DFT results

Compound  Symmetry  Case  Method  Result  expt.
chalcopyrite MgSiAs2  I-42d  +2.25% shear strain between [100] and [001]  SCAN  E_onset (α = 10 μm⁻¹) 2.608 eV; reflectivity R(λ = 589 nm) 31.38 %; 589 nm refractive index 3.547; imaginary part of the refractive index at 589 nm 0.013; 193 nm refractive index 1.613; imaginary part of the refractive index at 193 nm 2.453  -
GeCl3  R-3, rhombohedral  at 2 GPa  GW (G0W0 from HSE06)  E_onset (α = 10 μm⁻¹) 6.817 eV; imaginary part of the refractive index at 589 nm 0.000  -
ScHSSe  Cmc21  +2% biaxial strain in the (010) plane  HSEsol  E_onset (α = 10 μm⁻¹) 3.070 eV; reflectivity R(λ = 589 nm) 18.52 %; 589 nm refractive index 2.511; imaginary part of the refractive index at 589 nm 0.000; 193 nm refractive index 1.704; imaginary part of the refractive index at 193 nm 1.359  -
K2CdGeSe4  I-4, tetragonal  -  evGW0@r2SCAN  E_onset (α = 10 μm⁻¹) 3.924 eV; reflectivity R(λ = 589 nm) 14.61 %; 589 nm refractive index 2.237; imaginary part of the refractive index at 589 nm 0.000; 193 nm refractive index 2.305; imaginary part of the refractive index at 193 nm 1.228  -
CdSnSi2O7  C2, monoclinic  -  M08-SO  E_onset (α = 10 μm⁻¹) 9.222 eV; reflectivity R(λ = 589 nm) 5.097 %; 589 nm refractive index 1.583; imaginary part of the refractive index at 589 nm 0.000; 193 nm refractive index 1.678; imaginary part of the refractive index at 193 nm 0.000  -
As4SiS8  F-43m, cubic  at 4.5 GPa  HSE  E_onset (α = 10 μm⁻¹) 2.511 eV; reflectivity R(λ = 589 nm) 35.49 %; 589 nm refractive index 3.948; imaginary part of the refractive index at 589 nm 0.000; 193 nm refractive index 1.513; imaginary part of the refractive index at 193 nm 2.385  -
CsRbLa2O4  P-6m2, hexagonal  -3% uniaxial strain along [1-100], other dimensions held  r²SCAN  E_onset (α = 10 μm⁻¹) 4.726 eV; reflectivity R(λ = 589 nm) 11.26 %; 589 nm refractive index 2.010; imaginary part of the refractive index at 589 nm 0.000; 193 nm refractive index 2.315; imaginary part of the refractive index at 193 nm 0.835  -
skippenite (Bi2Se2Te)  -  +3.6% uniaxial strain along [0001]  rev-vdW-DF2  E_onset (α = 10 μm⁻¹) 1.201 eV; reflectivity R(λ = 589 nm) 64.71 %; 589 nm refractive index 5.502; imaginary part of the refractive index at 589 nm 4.481; 193 nm refractive index 1.097; imaginary part of the refractive index at 193 nm 1.122  -
Ge2SiN4  I-42d  -1% uniaxial strain along [001]  GW (G0W0 from r2SCAN)  E_onset (α = 10 μm⁻¹) 6.101 eV; reflectivity R(λ = 589 nm) 12.81 %; 589 nm refractive index 2.115; imaginary part of the refractive index at 589 nm 0.000; 193 nm refractive index 2.574; imaginary part of the refractive index at 193 nm 0.200  -
CaSnO3  R-3, rhombohedral  +1.5% shear strain between [1-100] and [11-20]  GGA-PBEsol  E_onset (α = 10 μm⁻¹) 4.045 eV; reflectivity R(λ = 589 nm) 12.27 %; 589 nm refractive index 2.078; imaginary part of the refractive index at 589 nm 0.000; 193 nm refractive index 2.428; imaginary part of the refractive index at 193 nm 0.536  -
B4BiAsSb2  Amm2, orthorhombic  -  GW (G0W0 from HSE06)  E_onset (α = 10 μm⁻¹) 3.158 eV; reflectivity R(λ = 589 nm) 31.16 %; 589 nm refractive index 3.526; imaginary part of the refractive index at 589 nm 0.052; 193 nm refractive index 2.208; imaginary part of the refractive index at 193 nm 3.233  -
Ga7N3Sb2As2  P1  -  LAK  E_onset (α = 10 μm⁻¹) 1.849 eV; reflectivity R(λ = 589 nm) 35.80 %; 589 nm refractive index 3.859; imaginary part of the refractive index at 589 nm 0.658; 193 nm refractive index 1.744; imaginary part of the refractive index at 193 nm 2.409  -
BiSeI  P21/m  -  PBE0  E_onset (α = 10 μm⁻¹) 3.330 eV; reflectivity R(λ = 589 nm) 25.71 %; 589 nm refractive index 3.057; imaginary part of the refractive index at 589 nm 0.000; 193 nm refractive index 0.899; imaginary part of the refractive index at 193 nm 2.545  -
NaZrPO5  C2/c, monoclinic  +1.2% biaxial strain in the (001) plane  GGA-PBEsol  E_onset (α = 10 μm⁻¹) 4.667 eV; reflectivity R(λ = 589 nm) 9.921 %; 589 nm refractive index 1.920; imaginary part of the refractive index at 589 nm 0.000; 193 nm refractive index 1.683; imaginary part of the refractive index at 193 nm 0.661  -
MgAsP  C222, orthorhombic  +2.25% shear strain between [001] and [010]  AK13  E_onset (α = 10 μm⁻¹) 2.876 eV; reflectivity R(λ = 589 nm) 25.92 %; 589 nm refractive index 3.074; imaginary part of the refractive index at 589 nm 0.007; 193 nm refractive index 1.966; imaginary part of the refractive index at 193 nm 2.197  -
MgCdAgInS4  Cm, monoclinic  +1.8% shear strain between [001] and [010]  r²SCAN  E_onset (α = 10 μm⁻¹) 3.263 eV; reflectivity R(λ = 589 nm) 18.14 %; 589 nm refractive index 2.470; imaginary part of the refractive index at 589 nm 0.168; 193 nm refractive index 2.262; imaginary part of the refractive index at 193 nm 1.345  -
CsKGe2Sb2  P3m1, trigonal  -  LAK  E_onset (α = 10 μm⁻¹) 1.589 eV; reflectivity R(λ = 589 nm) 35.19 %; 589 nm refractive index 3.600; imaginary part of the refractive index at 589 nm 1.030; 193 nm refractive index 0.867; imaginary part of the refractive index at 193 nm 1.731  -
WMo3S2Se6  P3m1  -  HLE17  E_onset (α = 10 μm⁻¹) 1.609 eV; reflectivity R(λ = 589 nm) 46.55 %; 589 nm refractive index 4.885; imaginary part of the refractive index at 589 nm 1.388; 193 nm refractive index 1.296; imaginary part of the refractive index at 193 nm 2.029  -
TeO2Cl2  P4/mmm, tetragonal  -  r2SCAN+D3(BJ)  E_onset (α = 10 μm⁻¹) 5.528 eV; reflectivity R(λ = 589 nm) 10.63 %; 589 nm refractive index 1.903; imaginary part of the refractive index at 589 nm 0.299; 193 nm refractive index 1.820; imaginary part of the refractive index at 193 nm 0.413  -
NaGaAsH  P6_3mc, hexagonal  on the lattice of NaGaPH  GGA-PBEsol  E_onset (α = 10 μm⁻¹) 2.701 eV; reflectivity R(λ = 589 nm) 30.17 %; 589 nm refractive index 3.426; imaginary part of the refractive index at 589 nm 0.185; 193 nm refractive index 1.650; imaginary part of the refractive index at 193 nm 2.590  -
MgGa2Te4  Aem2, orthorhombic  -  HLE16  E_onset (α = 10 μm⁻¹) 2.140 eV; reflectivity R(λ = 589 nm) 28.00 %; 589 nm refractive index 3.177; imaginary part of the refractive index at 589 nm 0.451; 193 nm refractive index 1.745; imaginary part of the refractive index at 193 nm 1.847  -
Ca3PSb  Pmmn, orthorhombic  -  r²SCAN  E_onset (α = 10 μm⁻¹) 1.960 eV; reflectivity R(λ = 589 nm) 35.30 %; 589 nm refractive index 3.778; imaginary part of the refractive index at 589 nm 0.725; 193 nm refractive index 1.314; imaginary part of the refractive index at 193 nm 1.775  -
BeCu2GeS4  I-4  -1.5% biaxial strain in the (001) plane  LAK  E_onset (α = 10 μm⁻¹) 2.305 eV; reflectivity R(λ = 589 nm) 27.36 %; 589 nm refractive index 3.189; imaginary part of the refractive index at 589 nm 0.107; 193 nm refractive index 2.336; imaginary part of the refractive index at 193 nm 1.325  -
YScIn2N4  I-4m2, tetragonal  on the lattice of YScGa2N4  r²SCAN  E_onset (α = 10 μm⁻¹) 3.412 eV; reflectivity R(λ = 589 nm) 23.77 %; 589 nm refractive index 2.903; imaginary part of the refractive index at 589 nm 0.000; 193 nm refractive index 2.466; imaginary part of the refractive index at 193 nm 1.929  -
LaBi2O4Cl  P4/mmm, tetragonal  -  r2SCAN+rVV10  E_onset (α = 10 μm⁻¹) 3.817 eV; reflectivity R(λ = 589 nm) 18.32 %; 589 nm refractive index 2.495; imaginary part of the refractive index at 589 nm 0.050; 193 nm refractive index 2.583; imaginary part of the refractive index at 193 nm 1.721  -
Cu2BiSbS2Cl4  Amm2, orthorhombic  -  r²SCAN  E_onset (α = 10 μm⁻¹) 1.811 eV; reflectivity R(λ = 589 nm) 27.40 %; 589 nm refractive index 3.036; imaginary part of the refractive index at 589 nm 0.663; 193 nm refractive index 1.572; imaginary part of the refractive index at 193 nm 1.892  -
Ga4Al4P5As3  Pmm2, orthorhombic  -  HSE  E_onset (α = 10 μm⁻¹) 3.366 eV; reflectivity R(λ = 589 nm) 26.94 %; 589 nm refractive index 3.158; imaginary part of the refractive index at 589 nm 0.001; 193 nm refractive index 2.065; imaginary part of the refractive index at 193 nm 2.939  -
Sc3InO6  R3, rhombohedral  on the lattice of Sc3VO6  r²SCAN  E_onset (α = 10 μm⁻¹) 5.363 eV; reflectivity R(λ = 589 nm) 12.67 %; 589 nm refractive index 2.106; imaginary part of the refractive index at 589 nm 0.000; 193 nm refractive index 2.712; imaginary part of the refractive index at 193 nm 1.045  -
Ti3Si4C7  R3m, rhombohedral  -  HSE  E_onset (α = 10 μm⁻¹) 2.003 eV; reflectivity R(λ = 589 nm) 36.48 %; 589 nm refractive index 3.900; imaginary part of the refractive index at 589 nm 0.743; 193 nm refractive index 2.206; imaginary part of the refractive index at 193 nm 1.556  -
H4Pb2CuO4Cl2  P4mm  -  LC-ωPBE  E_onset (α = 10 μm⁻¹) 10.87 eV; reflectivity R(λ = 589 nm) 5.316 %; 589 nm refractive index 1.599; imaginary part of the refractive index at 589 nm 0.000; 193 nm refractive index 1.684; imaginary part of the refractive index at 193 nm 0.000  refractive index 1.98 (diaboleite, single crystal)
NaCdF3  Pm-3m  -  GW (G0W0 from r2SCAN)  E_onset (α = 10 μm⁻¹) 8.091 eV; reflectivity R(λ = 589 nm) 2.144 %; 589 nm refractive index 1.343; imaginary part of the refractive index at 589 nm 0.000; 193 nm refractive index 1.440; imaginary part of the refractive index at 193 nm 0.000  -
stillwellite-type PbBPO5  -  -  r²SCAN  E_onset (α = 10 μm⁻¹) 5.513 eV; reflectivity R(λ = 589 nm) 9.390 %; 589 nm refractive index 1.884; imaginary part of the refractive index at 589 nm 0.000; 193 nm refractive index 2.390; imaginary part of the refractive index at 193 nm 0.511  -